Computed values

compound	space group	method	remark	excess enthalpy over a mechanical mixture of Cm Ca2AuZn3 and Cm Sr2AuZn3 [meV/atom]
Zn6Au2CaSr3	#6	DFT (LDA)	doubtful: it includes the strain energy of another functional's geometry	-9.720